Computed values

HSE06 predicts that V_N near the interface of coherently strained Al0.5Ga0.5N on GaN(0001) (6.2-Å depth in GaN relative to interface 2, (000-1) (N-polar) GaN face adjoining Al0.5Ga0.5N, bonded to 4 Ga atoms) (remark: one site in one model) has a net spin moment of the cell at charge +3 of 0.00 μ_B and a shortest distance between Ga atoms on opposite sides of the vacancy, charge state +3 of 3.87 Å.
HSE06 predicts that V_O defect in the interface region of a-Al2O3 on a-In3GaZn2O8 (mixed Ga/In/Zn coordination (1/1/1), 1.1 Å inside a-In3GaZn2O8 from interface 1) (remark: one site in one model) has a net spin moment of the cell at charge +2 of 0.00 μ_B and a closest Zn···In approach across the vacancy at charge state +2 of 3.51 Å.
HSE06 gives V_O defect in the interface region of a-HfO2 on a-InGa3Zn2O8 (site with 2 Ga and 1 In neighbors in amorphous InGa3Zn2O8, 5.0 Å away from interface 2) (remark: one site in one model) a net spin moment of the cell at charge +1 of 1 μ_B, a closest Ga···In approach across the vacancy at charge state +1 of 3.61 Å and a Hirshfeld spin moment of the Ga atom carrying the most spin, charge state +1 of 0.45 μ_B.
HSE06 predicts that an N vacancy near the interface of Al2O3 on Al0.25Ga0.75N(0001) (1.5 Å into the Al0.25Ga0.75N from interface 1, the Ga face, (0001), of Al0.25Ga0.75N against Al2O3, at a site bonded to 1 Al + 3 Ga) (remark: one site in one model; the defect moves or rebonds away from this site) has a net spin moment of the cell at charge +1 of 0.00 μ_B and a closest Al···Ga approach across the vacancy at charge state +1 of 3.24 Å.
HSE06 predicts that Ti-doped 2H-WSe2 monolayer (free-standing) with Ti replacing W and a neighbouring adsorbed H atom (remark: the same atoms are lower as another defect; the spin is unsure; such sites, shapes and spins missed their lab check) has an overall spin moment when the charge is +1 of 2 μ_B.
HSE06 predicts that an interstitial H atom close to the interface of HfO2/SiO2 with Si0.75Ge0.25(001) pseudomorphically strained to Si (in the Si0.75Ge0.25 layer, 0.4 Å from its lower (001) boundary with SiO2 (interface 4), +1 state bonded to 2 Si, -1 state to 1 Si) (remark: one site in one model) has a net spin moment of the cell at charge +1 of 0.00 μ_B, a nearest-neighbor distance of the H atom, to Si, charge state +1 of 1.607 Å and an IAO-based partial atomic charge on H at total charge +1 of -0.15 e.
HSE06 predicts that an O vacancy with added H near the interface of amorphous SiO2 on amorphous InGaZnO4 (5.6 Å into the amorphous SiO2 from interface 1) (remark: one site in one model; the passivant doesn't stay bonded at the defect; its depth differs with its charge) has a net spin moment of the cell at charge +3 of 0.00 μ_B, a nearest-neighbor distance of the H atom, to O, charge state +3 of 0.990 Å and an IAO-based partial atomic charge on H at total charge +3 of 0.41 e.
HSE06 gives C on Si's site near the interface of nitrided SiO2 on 4H-SiC(11-20) (2.3 Å into the 4H-SiC from interface 2, at a site bonded to 3 C + 1 N) (remark: one site in one model) a net spin moment of the cell at charge -1 of 1 μ_B, a nearest-neighbour distance of the C atom (C–C), q = -1 of 1.56 Å, an IAO-based partial atomic charge on C at total charge -1 of 0.01 e and a Hirshfeld spin moment of the C atom carrying the most spin, charge state -1 of 0.47 μ_B.
r²SCAN predicts that an isolated Mo atom dissolved interstitially in an amorphous Si-rich SiN:H dielectric (H atomic fraction 13%) (for q = +1, averaged over cells with only the lowest-energy site of each counted) (remark: the glass is a bond-switching model) has a net magnetic moment (spin) of 2 μ_B.
HSE06 gives a Si dangling bond (backed by three Si, a centre of the Pb family) near the interface of SiO2 on Si(001) under 1.5% biaxial compression (0.9 Å into the Si from interface 1) (remark: one site in one model) a net spin moment of the cell at charge -1 of 0.00 μ_B, a nearest-neighbour distance of the Si atom (Si–Si), q = -1 of 2.312 Å and an IAO-based partial atomic charge on Si at total charge -1 of -0.31 e.
HSE06 gives interstitial H near the interface of monoclinic HfO2(001) on amorphous SiO2 (6.3 Å into the amorphous SiO2 from interface 1, bonded to 1 O at charge +1, bonded to 1 Si at charge -1) (remark: one site in one model) a net spin moment of the cell at charge 0 of 1 μ_B, an IAO-based partial atomic charge on H at total charge 0 of 0.01 e and a Hirshfeld spin moment of the H atom carrying the most spin, charge state 0 of 0.84 μ_B.
HSE06 predicts that Sc substitutional at the Mo site of freestanding single-layer 2H-MoS2 (remark: may be a broken-symmetry spin state; such sites, shapes and spins missed their lab check) has an overall spin moment when the charge is 0 of 1 μ_B and an overall spin moment when the charge is -1 of 0.0 μ_B.
HSE06 predicts that O vacancy with added H near the amorphous Al2O3/amorphous InGa3Zn2O8 interface (0.7 Å deep in a-Al2O3, measured from interface 1) (remark: one site in one model) has a net spin moment of the cell at charge +1 of 0.00 μ_B, a nearest-neighbor distance of the H atom, to Al, charge state +1 of 1.682 Å and an IAO-based partial atomic charge on H at total charge +1 of -0.25 e.
HSE06 gives interstitial H near the interface of Si3N4 on the polar faces of Al0.25Ga0.75N (1.7 Å into the amorphous Si3N4 from interface 1, the metal face, (0001), of Al0.25Ga0.75N against Si3N4, bonded to 1 N at charge +1, bonded to 1 Ga at charge -1) (remark: one site in one model; the H stays a proton, with its electrons on the stack's own atoms) a net spin moment of the cell at charge 0 of 1 μ_B, a nearest-neighbor distance of the H atom, to N, charge state 0 of 1.02 Å, an IAO-based partial atomic charge on H at total charge 0 of 0.28 e and a Hirshfeld spin moment of the Si atom carrying the most spin, charge state 0 of 0.44 μ_B.
HSE06 gives Se_P in free-standing monolayer phosphorene (remark: such sites, shapes and spins missed their lab check) an overall spin moment when the charge is +1 of 0.0 μ_B, a nearest-neighbor distance of the Se atom (to P) in the +1 charge state of 2.32 Å, a Bader net charge on selenium in charge state +1 of -0.17 e, an overall spin moment when the charge is 0 of 1 μ_B, a nearest-neighbor distance of the Se atom (to P) in the 0 charge state of 2.29 Å and a Bader net charge on selenium in charge state 0 of -0.25 e.
HSE06 predicts that a Ga vacancy near the interface of Al2O3 on GaN(0001) (3.4 Å into the GaN from interface 1, the Ga face, (0001), of GaN against Al2O3, at a site bonded to 4 N) (remark: one site in one model) has a net spin moment of the cell at charge -1 of 2 μ_B, a shortest distance between N atoms on opposite sides of the vacancy, charge state -1 of 3.45 Å and a Hirshfeld spin moment of the N atom carrying the most spin, charge state -1 of 0.75 μ_B.
HSE06 gives an adatom of Sc on free-standing monolayer h-BN (remark: such sites, shapes and spins missed their lab check) an overall spin moment when the charge is 0 of 1 μ_B, a nearest-neighbor distance of the Sc atom (to N) in the 0 charge state of 4.10 Å, a Bader net charge on scandium in charge state 0 of 0.06 e, an overall spin moment when the charge is -1 of 2 μ_B, a nearest-neighbor distance of the Sc atom (to N) in the -1 charge state of 2.39 Å and a Bader net charge on scandium in charge state -1 of -0.01 e.
HSE06 predicts that substitutional Nb on the Mo site next to Se vacancy in freestanding 2H-MoSe2 monolayer (remark: such sites, shapes and spins missed their lab check) has an overall spin moment when the charge is -2 of 1 μ_B, a nearest-neighbor distance of the Nb atom (to Se) in the -2 charge state of 2.55 Å and a Bader net charge on niobium in charge state -2 of 1.38 e.
HSE06 gives an O vacancy near the interface of HfO2/SiO2 on the (001) surface of Si (2.6 Å into the amorphous SiO2 from interface 3, the second interface of SiO2 with HfO2, at a site bonded to 1 Hf + 1 Si) (remark: one site in one model) a net spin moment of the cell at charge +2 of 0.00 μ_B and a closest Si···Hf approach across the vacancy at charge state +2 of 4.92 Å.
HSE06 predicts that V_O defect in the interface region of a-HfO2 on a-In3GaZn2O8 (mixed Ga/In/Zn coordination (1/1/1), 5.5 Å inside a-In3GaZn2O8 from interface 2) (remark: one site in one model) has a net spin moment of the cell at charge +2 of 0.00 μ_B and a closest Ga···In approach across the vacancy at charge state +2 of 3.40 Å.
HSE06 predicts that a •Si≡Si_3 centre near the interface of Si(001)/SiO2/Al2O3 (interface 1 (SiO2 on the upper Si(001) face), 0.5 Å into the Si) (remark: one site in one model) has a net spin moment of the cell at charge 0 of 1 μ_B, a nearest-neighbour distance of the Si atom (Si–Si), q = 0 of 2.354 Å, an IAO-based partial atomic charge on Si at total charge 0 of -0.04 e and a Hirshfeld spin moment of the Si atom carrying the most spin, charge state 0 of 0.60 μ_B.
RPBE-D3(0) on r2SCAN+rVV10 geometries gives one Se atom on free-standing monolayer h-BN with a single N vacancy (the relaxed defect's two sides differ, and one is called the upper, at the transition state for passing through) a net spin moment of 1 μ_B.
HSE06 predicts that an O vacancy plus added NH near the interface between amorphous HfO2 and the amorphous In2O3 beneath it (2.0 Å deep in a-HfO2, measured from interface 1) (remark: one site in one model) has a net spin moment of the cell at charge 0 of 0.00 μ_B.
r²SCAN predicts that an extra Cu atom in amorphous SiOₓ with x = 1.75 (for q = +1, averaged over cells with only the lowest-energy site of each counted) (remark: the glass is a bond-switching model) has a net magnetic moment (spin) of 0 μ_B.
HSE06 predicts that an O-vacancy defect near the Hf0.5Zr0.5O2(100) (orthorhombic)/SiO2 (amorphous) interface (o-Hf0.5Zr0.5O2, 3.0 Å from interface 1, 2×Hf + 2×Zr coordination) (remark: one site in one model) has a net spin moment of the cell at charge 0 of 0.00 μ_B and a shortest distance between Hf atoms on opposite sides of the vacancy, charge state 0 of 3.44 Å.
HSE06 predicts that V_O defect in the interface region of a-HfO2 on a-InGaZn4O7 (site with 2 Ga and 1 Zn neighbors in amorphous InGaZn4O7, 6.7 Å away from interface 1) (remark: one site in one model) has a net spin moment of the cell at charge +1 of 1 μ_B, a shortest distance between Ga atoms on opposite sides of the vacancy, charge state +1 of 2.81 Å and a Hirshfeld spin moment of the Ga atom carrying the most spin, charge state +1 of 0.28 μ_B.
HSE06 predicts that V_O defect in the interface region of a-HfO2 on a-Al2O3 (4.2 Å from interface 2 in a-Al2O3, coordinated by 3 Al) (remark: one site in one model) has a net spin moment of the cell at charge +1 of 1 μ_B, a shortest distance between Al atoms on opposite sides of the vacancy, charge state +1 of 2.74 Å and a Hirshfeld spin moment of the Al atom carrying the most spin, charge state +1 of 0.25 μ_B.
HSE06 gives a regular Si-Si bond with added 2 F near the interface of Si4O5N2 on Si(001) (1.0 Å into the Si from interface 1) (remark: one site in one model) a net spin moment of the cell at charge 0 of 0.00 μ_B.
HSE06 predicts that a Ge vacancy near the interface of pseudomorphic Si0.75Ge0.25 on Si(001) (7.6 Å into the Si0.75Ge0.25 from interface 1, at a site bonded to 2 Ge + 2 Si) (remark: one site in one model) has a net spin moment of the cell at charge -2 of 0.00 μ_B and a shortest distance between Si atoms on opposite sides of the vacancy, charge state -2 of 2.61 Å.
HSE06 gives P on Se's site in free-standing monolayer GeSe (puckered) (remark: such sites, shapes and spins missed their lab check) an overall spin moment when the charge is +1 of 0.0 μ_B, a nearest-neighbor distance of the P atom (to Ge) in the +1 charge state of 2.40 Å, a Bader net charge on phosphorus in charge state +1 of -0.74 e, an overall spin moment when the charge is 0 of 1 μ_B, a nearest-neighbor distance of the P atom (to Ge) in the 0 charge state of 2.38 Å and a Bader net charge on phosphorus in charge state 0 of -0.76 e.
HSE06 gives H_i near the Si3N4/GaN interface, both polar faces of GaN (in amorphous Si3N4, 0.9 Å from interface 2 with N-face GaN(000-1), bonded to 1 N in charge state +1 and to 1 Si in charge state -1) (remark: one site in one model) a net spin moment of the cell at charge 0 of 1 μ_B, a nearest-neighbor distance of the H atom, to Si, charge state 0 of 1.494 Å, an IAO-based partial atomic charge on H at total charge 0 of -0.19 e and a Hirshfeld spin moment of the N atom carrying the most spin, charge state 0 of 0.73 μ_B.
r²SCAN gives an isolated Mg atom dissolved interstitially in an amorphous Si-rich SiN:H dielectric (H atomic fraction 13%) (charge state 0, averaged over cells) (remark: the glass is a bond-switching model) a net spin moment at the start of migration of 0 μ_B, a nearest-neighbor distance of Mg in the initial state of migration of 1.90 Å and a host strain energy at the start of the migration path of 3.89 eV.